Relaxed structures from a DFT study of a Si vacancy near the interface of nitrided SiO2 on the polar faces of 4H-SiC

They can include metastable forms and reference structures, such as a clean host or a free molecule. Learned potentials proposed many of the starting structures, and made any amorphous part.

A periodic cell (C166H6N26O124Si243, charge +1, net moment 1 μB), relaxed in HSE06:
565
Lattice="10.6704 11.089 0 -11.524 11.089 0 -0.4669 -0.38 26.8402" pbc="T T T"
C -3.544 11.798 0.567
C 7.561 11.792 0.568
C 3.282 7.293 0.717
C 0.198 7.949 0.694
C -9.498 13.156 0.746
C 1.598 13.155 0.731
C 2.852 18.389 0.712
C -0.229 19.039 0.705
C -0.972 2.944 0.83
C -4.768 6.523 0.763
C -1.401 14.034 0.825
C -5.192 17.607 0.779
C 1.209 5.063 0.899
N -2.732 8.795 0.911
N 8.372 8.79 0.927
N -5.701 9.576 0.9
N 5.402 9.568 0.902
N -0.56 10.977 0.923
N 10.541 10.975 0.938
C 0.78 16.154 0.891
N -1.857 5.829 1.034
N -8.657 10.258 0.983
N 2.445 10.253 0.969
N -6.528 12.475 0.97
N 4.575 12.47 0.952
N -4.436 14.702 1.01
N 6.662 14.702 0.997
N -7.337 15.376 1.02
N 3.759 15.379 0.999
N -2.282 16.917 1.042
Si -6.08 7.862 1.303
Si 5.022 7.856 1.309
Si 1.985 8.555 1.349
Si -1.059 9.295 1.31
Si -4.002 10.016 1.277
Si 7.1 10.01 1.282
Si -1.802 12.23 1.33
Si 9.301 12.228 1.338
Si -1.48 20.38 1.33
Si -3.06 7.084 1.416
Si -6.967 10.765 1.397
Si 4.134 10.762 1.386
Si -9.954 11.421 1.395
Si 1.144 11.42 1.377
Si -4.85 12.999 1.383
Si 6.25 12.995 1.368
Si -7.774 13.685 1.405
Si 3.326 13.683 1.382
Si 0.332 14.426 1.446
Si 2.511 16.613 1.446
Si -3.482 18.168 1.433
Si 1.555 19.646 1.361
Si 0.76 3.336 1.453
Si -2.33 4.142 1.451
Si 2.939 5.518 1.461
Si -0.17 6.256 1.484
Si -2.755 15.23 1.461
Si -5.688 15.868 1.474
Si 5.406 15.873 1.451
Si -0.595 17.343 1.493
C -6.113 7.78 3.216
C 4.986 7.774 3.223
C 1.985 8.501 3.245
C -0.979 9.247 3.222
C -3.976 10.037 3.203
C 7.124 10.034 3.208
C -1.849 12.23 3.233
C 9.256 12.23 3.248
C -1.398 20.336 3.245
C 0.734 3.342 3.325
C -2.277 4.095 3.319
C 2.87 5.561 3.336
C -0.13 6.296 3.337
C -3.13 7.066 3.29
C -6.963 10.739 3.28
C 4.136 10.737 3.27
C -9.954 11.482 3.29
C 1.144 11.474 3.266
C 6.277 12.949 3.259
C -4.827 12.954 3.277
C -7.828 13.687 3.305
C 3.279 13.686 3.276
C 0.312 14.428 3.312
C -2.701 15.182 3.327
C -5.678 15.915 3.342
C 5.419 15.924 3.315
C 2.446 16.661 3.313
C -0.554 17.383 3.344
C -3.552 18.149 3.308
C 1.554 19.598 3.261
Si 0.297 1.62 3.92
Si -0.563 4.571 3.929
Si -3.555 5.34 3.924
Si 4.576 6.066 3.928
Si 1.581 6.795 3.92
Si -1.421 7.551 3.908
Si -4.41 8.307 3.87
Si 6.692 8.302 3.878
Si -7.395 9.01 3.883
Si 3.703 9.01 3.876
Si 0.714 9.746 3.882
Si -2.267 10.495 3.856
Si 8.833 10.49 3.864
Si -5.254 11.235 3.899
Si 5.843 11.233 3.891
Si -8.243 11.962 3.922
Si 2.853 11.964 3.904
Si -0.135 12.7 3.898
Si -3.127 13.448 3.911
Si 7.97 13.447 3.9
Si -6.118 14.179 3.942
Si 4.992 14.184 3.907
Si 2.019 14.925 3.926
Si -0.984 15.655 3.941
Si -3.976 16.421 3.948
Si 4.146 17.159 3.916
Si 1.155 17.884 3.928
Si -1.84 18.634 3.929
Si 0.292 20.846 3.914
Si 2.431 3.827 3.956
C 0.299 1.633 5.841
C -0.579 4.595 5.815
C -3.561 5.34 5.801
C 4.569 6.062 5.812
C 1.577 6.796 5.809
C -1.426 7.555 5.792
C -4.412 8.292 5.776
C 6.689 8.285 5.785
C -7.391 9.005 5.787
C 3.706 9.006 5.782
C 0.721 9.741 5.779
C -2.268 10.488 5.761
C 8.834 10.485 5.767
C -5.252 11.23 5.796
C 5.845 11.229 5.79
C -8.232 11.959 5.808
C 2.858 11.966 5.796
C -0.134 12.702 5.789
C -3.125 13.446 5.801
C 7.979 13.447 5.792
C -6.133 14.175 5.846
C 4.999 14.187 5.795
C 2.014 14.929 5.808
C -0.983 15.664 5.819
C -3.981 16.415 5.828
C 4.143 17.158 5.801
C 1.153 17.891 5.815
C -1.839 18.639 5.816
C 0.305 20.863 5.827
C 2.407 3.828 5.874
Si 0.671 3.375 6.446
Si -2.298 4.102 6.385
Si 2.867 5.569 6.415
Si -0.147 6.333 6.39
Si -3.133 7.063 6.414
Si -6.108 7.786 6.423
Si 4.989 7.786 6.422
Si 2.003 8.521 6.422
Si -0.987 9.272 6.409
Si -3.971 10.003 6.411
Si 7.125 10.001 6.409
Si -6.951 10.722 6.424
Si 4.137 10.732 6.414
Si 1.149 11.465 6.401
Si -1.842 12.205 6.4
Si 9.253 12.2 6.39
Si -4.828 12.948 6.434
Si 6.271 12.951 6.414
Si 3.295 13.693 6.414
Si 0.303 14.429 6.416
Si -2.699 15.177 6.419
Si -5.689 15.906 6.442
Si 5.41 15.918 6.419
Si 2.441 16.659 6.421
Si -0.56 17.4 6.422
Si -3.55 18.143 6.43
Si 1.581 19.611 6.439
Si -1.402 20.362 6.43
Si -9.915 11.503 6.468
Si -7.843 13.656 6.483
C -1.381 1.119 8.26
C -2.295 4.118 8.253
C -5.256 4.823 8.307
C 2.864 5.537 8.287
C -0.162 6.335 8.264
C -3.125 7.056 8.305
C -6.103 7.772 8.313
C 4.99 7.769 8.312
C -9.084 8.515 8.331
C 2.006 8.509 8.319
C -0.98 9.269 8.303
C -3.964 9.994 8.304
C 7.137 9.999 8.301
C -6.934 10.704 8.316
C 4.143 10.724 8.31
C 1.159 11.454 8.281
C -1.835 12.196 8.278
C -4.82 12.945 8.318
C 6.283 12.952 8.302
C 3.307 13.692 8.291
C 0.308 14.429 8.297
C -2.705 15.18 8.29
C -5.716 15.877 8.326
C 2.45 16.653 8.299
C -0.561 17.407 8.297
C -3.545 18.137 8.321
C -1.371 20.392 8.319
C -9.818 11.599 8.379
C -7.929 13.564 8.389
Si -1.081 2.859 8.813
Si -3.986 3.593 8.928
Si 1.153 5.221 8.876
Si -1.852 5.826 8.921
Si -4.829 6.545 8.942
Si 0.291 8.05 8.948
Si -2.684 8.778 8.938
Si 5.425 9.494 8.946
Si -0.541 10.991 8.936
Si -3.533 11.715 8.94
Si 7.562 11.722 8.931
Si 4.571 12.453 8.937
Si 1.609 13.168 8.888
Si -1.433 13.929 8.87
Si -4.399 14.672 8.944
Si 3.713 15.415 8.949
Si 0.736 16.188 8.894
Si -2.255 16.895 8.939
Si -5.261 17.62 8.95
Si -3.094 19.875 8.943
Si -7.804 7.276 8.962
Si 3.289 7.283 8.96
Si -5.662 9.481 8.95
Si -8.629 10.229 8.972
Si 2.434 10.238 8.954
Si -11.574 11.039 8.954
Si -6.517 12.416 8.957
C -9.133 12.827 9.044
Si -7.429 15.349 8.972
Si -0.124 19.119 8.959
C -9.411 13.103 10.522
C -0.984 2.841 10.638
C 1.167 5.098 10.694
C 1.627 13.151 10.746
C -1.433 13.92 10.716
C -3.948 3.593 10.812
C -1.822 5.803 10.81
C -4.815 6.538 10.835
C 0.286 8.013 10.847
C -2.673 8.776 10.828
C -5.668 9.471 10.848
C 5.422 9.479 10.842
C -11.614 10.993 10.839
C -0.526 10.988 10.838
C -3.523 11.715 10.833
C 7.575 11.723 10.817
C -6.506 12.432 10.838
C 4.575 12.45 10.828
C -4.38 14.679 10.833
C 0.746 16.194 10.752
C -2.245 16.887 10.836
C -5.243 17.627 10.838
C -3.099 19.868 10.831
C -7.807 7.26 10.865
C 3.285 7.262 10.854
C -8.648 10.208 10.868
C 2.431 10.224 10.862
C -7.372 15.405 10.86
C 3.729 15.412 10.855
C -0.137 19.104 10.862
Si 0.79 3.286 11.012
Si 0.312 14.42 11.143
Si -1.372 1.14 11.405
Si -2.218 4.066 11.398
Si -3.104 7.048 11.427
Si 7.13 9.997 11.447
Si -1.805 12.229 11.439
Si -4.807 12.953 11.444
Si 6.281 12.959 11.43
Si -7.797 13.664 11.43
Si -2.651 15.149 11.44
Si -3.526 18.134 11.432
Si -5.223 4.816 11.474
Si 2.858 5.531 11.473
Si -0.123 6.274 11.463
Si -6.102 7.742 11.496
Si 4.995 7.746 11.489
Si -9.1 8.482 11.49
Si 1.992 8.491 11.481
Si -0.973 9.279 11.473
Si -3.967 9.994 11.456
Si -6.938 10.709 11.47
Si 4.148 10.722 11.458
Si -9.904 11.468 11.472
Si 1.171 11.481 11.503
Si 3.285 13.684 11.46
Si -5.649 15.904 11.477
Si 2.425 16.622 11.493
Si -0.54 17.361 11.492
Si -1.395 20.367 11.471
C 0.796 3.273 12.75
C 0.317 14.412 12.866
C -1.354 1.172 13.295
C -2.168 4.036 13.302
C -3.084 7.049 13.286
C -3.975 10 13.339
C 7.12 10.008 13.329
C 4.147 10.706 13.345
C -1.785 12.253 13.335
C -4.826 12.964 13.309
C 6.27 12.97 13.294
C -7.822 13.68 13.335
C -3.517 18.145 13.293
C -5.174 4.822 13.384
C 2.829 5.488 13.397
C -0.11 6.231 13.399
C -6.116 7.71 13.414
C 4.976 7.714 13.405
C -9.118 8.473 13.37
C 1.976 8.473 13.36
C -0.974 9.302 13.378
C -6.944 10.697 13.353
C 3.272 13.695 13.365
C -2.611 15.133 13.355
C -5.609 15.913 13.385
C 2.408 16.583 13.428
C -0.546 17.336 13.442
C -1.402 20.4 13.374
C -9.91 11.494 13.457
C 1.175 11.498 13.487
Si 0.382 1.822 13.823
Si 2.232 3.714 13.82
Si -0.337 4.352 13.792
Si -2.674 2.353 13.895
Si -3.408 5.318 13.898
Si -1.406 7.568 13.94
Si -7.402 8.97 13.931
Si 3.692 8.976 13.919
Si -2.284 10.547 13.944
Si 8.815 10.555 13.924
Si -5.255 11.242 13.947
Si 5.84 11.248 13.936
Si -0.058 12.923 13.89
Si -3.105 13.44 13.926
Si 1.794 14.818 13.882
Si -0.79 15.465 13.895
Si -3.849 16.417 13.918
Si 4.559 5.951 14.04
Si -4.384 8.253 13.965
Si 6.708 8.261 13.96
Si -8.173 11.965 13.989
Si 2.919 11.972 13.999
Si -6.091 14.207 13.976
Si 5.007 14.21 13.984
Si -1.838 18.669 13.951
Si -6.532 5.951 14.052
Si 1.576 6.718 14.065
Si -10.367 9.733 14.053
Si 0.729 9.734 14.062
Si 1.149 17.814 14.087
C 0.745 3.292 15.08
C 0.318 14.382 15.179
H -4.362 8.241 15.444
H 6.716 8.264 15.439
O -2.688 2.199 15.532
O -3.096 5.422 15.505
O -7.606 8.933 15.55
O 3.493 8.93 15.538
O -3.557 16.548 15.527
O -2.542 10.733 15.575
O 8.569 10.758 15.554
O -7.877 12.06 15.61
O 3.228 12.052 15.619
O -3.125 13.273 15.562
O 4.541 5.665 15.676
N -1.565 7.752 15.651
N -5.216 11.501 15.685
N 5.89 11.506 15.674
N -6.153 14.192 15.734
N 4.96 14.188 15.743
O 4.135 16.752 15.688
N -2.015 18.873 15.66
N 1.641 6.778 15.84
N 0.75 9.411 15.801
N 0.313 20.519 15.797
N 1.211 17.886 15.863
H 0.706 3.282 16.166
Si -3.595 11.84 16.19
Si 7.511 11.858 16.172
Si -8.966 8.442 16.286
Si 2.141 8.42 16.273
Si -6.463 12.555 16.282
Si 4.641 12.552 16.284
H 0.303 14.353 16.267
Si -2.076 6.292 16.412
Si -2.529 17.417 16.425
O -0.706 5.42 16.681
Si -0.602 8.759 16.686
Si -6.509 15.583 16.722
Si 4.599 15.576 16.731
O -1.158 16.542 16.69
Si -1.042 19.873 16.687
Si 0.63 6.241 17.17
Si 0.186 17.353 17.179
O -4.958 5.172 17.698
O -2.851 6.743 17.724
O 0.044 7.665 17.706
O 7.502 11.975 17.749
O -5.397 16.272 17.689
O -3.3 17.865 17.74
O -0.394 18.782 17.71
O 2.596 8.399 17.799
O -8.525 8.462 17.814
O -1.289 9.685 17.816
O -3.603 11.953 17.767
O -7.591 15.018 17.83
O 3.511 15.011 17.834
O -1.743 20.791 17.817
O -6.614 12.61 17.895
O 4.484 12.6 17.898
Si -4.197 6.342 18.509
Si -4.644 17.438 18.515
O 1.17 5.649 18.603
O 0.725 16.754 18.608
O -5.101 7.675 18.68
O 5.962 7.671 18.692
Si 3.569 13.662 18.746
O 0.314 0.644 18.809
O -0.174 11.757 18.843
Si -7.517 13.676 18.751
O 2.083 13.064 18.931
O -8.996 13.075 18.961
Si -1.083 10.461 19.216
Si 7.208 11.478 19.25
Si -1.495 21.57 19.208
Si 2.465 8.853 19.328
O -5.085 10.337 19.3
O 6.053 10.336 19.287
O 2.039 10.41 19.319
Si -3.903 11.451 19.264
Si -8.623 8.855 19.361
O -8.994 10.426 19.422
Si 1.285 11.825 19.549
Si -9.786 11.83 19.576
Si -5.551 8.829 19.726
Si 5.537 8.848 19.722
O -2.54 10.777 19.76
O 8.592 10.864 19.763
O -3.638 5.808 19.917
O -4.078 16.892 19.918
Si 0.694 6.371 20.021
O -7.138 8.735 19.969
O 3.946 8.807 19.956
Si 0.252 17.47 20.028
O -0.941 6.197 20.119
O 1.438 7.833 20.07
O -4.09 12.792 20.139
O 6.981 12.814 20.122
O -1.383 17.299 20.122
O 1.001 18.929 20.081
O -6.896 13.879 20.219
O 4.173 13.854 20.222
O -0.374 9.821 20.565
O -0.8 20.922 20.561
Si -2.282 5.504 20.746
Si -2.719 16.592 20.744
O -2.596 14.965 20.84
O -2.174 3.877 20.851
O -4.862 8.469 21.132
O 6.2 8.472 21.137
O 1.018 11.946 21.154
O -10.117 11.979 21.167
Si -3.19 2.701 21.325
Si -3.599 13.785 21.331
O 1.202 5.673 21.397
O 0.757 16.764 21.401
Si -6.391 13.7 21.741
Si 4.69 13.694 21.741
Si -10.892 10.701 21.829
Si 0.218 10.689 21.827
O -4.97 14.466 21.881
O 6.107 14.469 21.874
O -2.528 6.107 22.216
O -3.473 10.422 22.172
O 7.617 10.412 22.15
O -6.082 12.164 22.169
O 5.011 12.163 22.182
O -2.963 17.181 22.22
O -2.474 1.833 22.494
Si -4.473 9.209 22.496
Si 6.613 9.207 22.496
O -2.877 12.93 22.504
O -0.576 0.072 22.772
O -9.841 9.943 22.804
O 1.26 9.926 22.808
O -0.986 11.167 22.767
O -7.521 14.21 22.761
O 3.559 14.209 22.756
Si 1.299 5.775 23.001
Si -2.542 11.428 23.01
Si 8.537 11.421 22.997
Si 0.862 16.873 23.005
O -5.761 9.813 23.253
O 5.342 9.818 23.275
O -3.748 8.15 23.429
O 7.345 8.144 23.418
O 1.845 4.361 23.526
Si -3.363 6.598 23.485
O 2.344 6.91 23.472
Si -6.231 11.323 23.542
O 1.409 15.46 23.531
Si -3.793 17.683 23.488
O 1.909 18.009 23.466
Si 4.863 11.325 23.557
O -4.7 5.708 23.684
O -5.128 16.792 23.698
O -0.087 6.104 23.755
O -0.52 17.206 23.763
O -7.79 11.303 23.884
O 3.305 11.295 23.897
Si 3.193 3.662 24.038
Si 2.757 14.755 24.034
Si -9.062 10.37 24.164
Si 2.031 10.36 24.17
O -2.89 11.118 24.579
O 8.185 11.105 24.564
O -6.521 7.322 24.699
O 4.58 7.319 24.716
O 4.194 4.686 24.789
Si -5.81 5.87 24.835
O -2.454 6.529 24.8
Si -8.116 7.53 24.804
Si 2.984 7.522 24.812
O -5.377 11.949 24.79
O 5.713 11.959 24.804
O 3.765 15.777 24.778
O -2.885 17.63 24.805
Si 5.29 5.866 24.851
O -8.547 9.061 24.933
O 2.543 9.051 24.942
Si -0.97 6.047 25.107
O -10.003 11.237 25.145
O 1.083 11.234 25.137
O -8.873 13.637 25.082
O 2.215 13.637 25.073
Si -1.403 17.145 25.115
O -0.044 2.172 25.246
O -0.482 13.265 25.237
O -2.816 2.361 25.376
O -3.255 13.461 25.376
O -1.119 4.473 25.501
Si -3.919 11.958 25.524
Si 7.179 11.953 25.523
O -1.553 15.569 25.499
Si 1.435 1.665 25.701
Si 0.997 12.754 25.691
Si -1.358 2.914 25.849
Si -1.794 14.009 25.847
O -0.303 7.139 26.144
O 2.103 17.818 26.15
O -4.997 5.876 26.225
O 2.535 6.712 26.156
O -5.423 16.954 26.242
O -0.737 18.236 26.154
H 0.787 4.686 26.65
H 0.35 15.781 26.642
